crystal, symmetry, theory, result
Sc4SnC2As, #187, r²SCAN, interband imaginary permittivity ε″ at 3 eV 8.6; interband imaginary permittivity ε″ at 5 eV 7.9
Zn3Cr3O8, R-3m, r2SCAN+U, interband imaginary permittivity ε″ at 3 eV 0.32; interband imaginary permittivity ε″ at 5 eV 3.4
CuPd2S4, Cmmm, r²SCAN, interband imaginary permittivity ε″ at 3 eV 8.3; interband imaginary permittivity ε″ at 5 eV 3.5
Mg2ZrPd, #63, r²SCAN, interband imaginary permittivity ε″ at 0.5 eV 66; interband imaginary permittivity ε″ at 0.75 eV 43; interband imaginary permittivity ε″ at 1 eV 41; interband imaginary permittivity ε″ at 1.25 eV 39; interband imaginary permittivity ε″ at 1.5 eV 33; interband imaginary permittivity ε″ at 2 eV 18
EuPd3Al2, P6/mmm, r²SCAN, interband imaginary permittivity ε″ at 3 eV 5.3; interband imaginary permittivity ε″ at 5 eV 5.9
Ca3Pd4Al4, #71, r²SCAN, interband imaginary permittivity ε″ at 3 eV 8.5; interband imaginary permittivity ε″ at 5 eV 4.2
Sr2Pd6BP, #166, r²SCAN, interband imaginary permittivity ε″ at 0.5 eV 103; interband imaginary permittivity ε″ at 0.75 eV 41; interband imaginary permittivity ε″ at 1 eV 22; interband imaginary permittivity ε″ at 1.25 eV 11; interband imaginary permittivity ε″ at 1.5 eV 8.5; interband imaginary permittivity ε″ at 2 eV 17
Sc4Co2NiGa, #166, r²SCAN, interband imaginary permittivity ε″ at 3 eV 13; interband imaginary permittivity ε″ at 5 eV 9.3
PaMn2Si2C, P4/mmm, r²SCAN, interband imaginary permittivity ε″ at 3 eV 14; interband imaginary permittivity ε″ at 5 eV 10
CaCo2CP, #63, r²SCAN, interband imaginary permittivity ε″ at 0.5 eV 13; interband imaginary permittivity ε″ at 0.75 eV 16; interband imaginary permittivity ε″ at 1 eV 21; interband imaginary permittivity ε″ at 1.25 eV 26; interband imaginary permittivity ε″ at 1.5 eV 23; interband imaginary permittivity ε″ at 2 eV 20
YTiNi2, #123, r²SCAN, interband imaginary permittivity ε″ at 3 eV 17; interband imaginary permittivity ε″ at 5 eV 6.0
Li2Sr3In, P-3m1, r²SCAN, interband imaginary permittivity ε″ at 3 eV 3.9; interband imaginary permittivity ε″ at 5 eV 1.8
Mg3Pt2, #164, r²SCAN, interband imaginary permittivity ε″ at 3 eV 8.3; interband imaginary permittivity ε″ at 5 eV 3.4
Au2PdSn, I-4m2, r²SCAN, interband imaginary permittivity ε″ at 3 eV 12; interband imaginary permittivity ε″ at 5 eV 6.3
La5MgAl4, #123, r²SCAN, interband imaginary permittivity ε″ at 0.5 eV 32; interband imaginary permittivity ε″ at 0.75 eV 33; interband imaginary permittivity ε″ at 1 eV 40; interband imaginary permittivity ε″ at 1.25 eV 52; interband imaginary permittivity ε″ at 1.5 eV 38; interband imaginary permittivity ε″ at 2 eV 22
Y2Pt4Al3, #64, r²SCAN, interband imaginary permittivity ε″ at 0.5 eV 62; interband imaginary permittivity ε″ at 0.75 eV 57; interband imaginary permittivity ε″ at 1 eV 38; interband imaginary permittivity ε″ at 1.25 eV 28; interband imaginary permittivity ε″ at 1.5 eV 22; interband imaginary permittivity ε″ at 2 eV 17